{"formula": "(0001) surface of β-Si₃N₄ bearing 6.0 NH₂ and 6.0 NH per nm², with 4.0 NH₂ per nm² replaced by Cl", "case": "one impact of a neutral 25 eV Ar atom, 0° off-normal, 0 K slab, initial line of flight 1.45 Å from Cl (0.3 Å above z = 0) and 1.65 Å from H (0.8 Å below), depth z positive into the slab from the outermost host atom", "xc": "r2SCAN molecular dynamics", "remark": "one trajectory, not a mean", "projectile kinetic energy E_k at time 1.2 fs [eV]": 25.01, "projectile kinetic energy E_k at time 7.1 fs [eV]": 24.92, "projectile kinetic energy E_k at time 13 fs [eV]": 24.19, "projectile kinetic energy E_k at time 19 fs [eV]": 21.23, "projectile kinetic energy E_k at time 26.7 fs [eV]": 16.15, "projectile kinetic energy E_k at time 33.9 fs [eV]": 13.76}
{"formula": "fluorinated monoclinic HfO2(-111), with 18.3 F per nm²", "case": "one impact of a neutral 50 eV Xe atom, incident along the normal, aimed at a point 0.1 Å from the highest Hf atom, on a line that passes 0.54 Å from F 1.8 Å above the top and 0.10 Å from Hf at the top, slab at 0 K, depths below the host's highest atom, negative above it", "xc": "r2SCAN molecular dynamics", "remark": "one trajectory, not a mean", "projectile kinetic energy E_k at time 1.3 fs [eV]": 50.01, "projectile kinetic energy E_k at time 8.9 fs [eV]": 49.90, "projectile kinetic energy E_k at time 16.5 fs [eV]": 48.76, "projectile kinetic energy E_k at time 24.3 fs [eV]": 42.51, "projectile kinetic energy E_k at time 33.9 fs [eV]": 29.51, "projectile kinetic energy E_k at time 44.3 fs [eV]": 21.99}